{"compound": "(110) Ti5MoZn4 surface", "space_group": "P4/mmm", "system": "6.7 Å film", "method": "HSE06", "remark": "doubtful: it includes the strain energy of another functional's geometry", "E_surf [J/m^2]": 2.10}
{"compound": "(110) Mn3Co surface", "space_group": "Fm-3m", "system": "6.0 Å film", "method": "PBEsol", "remark": "doubtful", "E_surf [J/m^2]": 2.56}